{"formula": "ordered PbZr₀.₅Ti₀.₅O₃", "sg": "P4mm", "case": "2.5 GPa", "xc": "r2SCAN", "enthalpy relative to the P4/mmm structure [meV/atom]": -31.87}
{"formula": "Ba2ZrSnO6", "sg": "P4/mmm", "case": "at 8 GPa, started as Amm2", "xc": "MACE-MPA-0 (machine-learned potential)", "enthalpy relative to the P4/mmm structure [meV/atom]": 0.000}